Calculated properties

r²SCAN run on O4SiZn2-V, substitutional arsenic impurity at the silicon site, substitution level 1/4 finished: total magnetization of the cell = 1 μ_B, maximum local spin moment = 0.218 μ_B
vdW-DF run on MgNi3F8 (R-3m), sheet, 2 layers finished: magnetic moment = 0.50 μ_B/atom
r²SCAN run on Ba2AuSb (Fm-3m), (110) surface, 5.7 Å film finished: calculated energy band gap = 0.60 eV
HISS run on CHf2N3Nb2 (P2/m, monoclinic), (1 1 0) surface plane, 10.7-Å-thick slab (remark: doubtful: it includes the strain energy of another functional's geometry) finished: surface energy per unit area = 2.16 J/m^2